Simulation summary

1. InGaZnO4 in the amorphous state, O atom (bonded to 1 In and 2 Ga at 1.86 to 2.15 Å), defect-free, quenched sample 3: HSE06 on r2SCAN geometries (remark: such values missed their lab check; a learned potential made the glass; the sign means little, as η is near 1) ¹⁷O quadrupolar coupling constant C_Q -4.31 MHz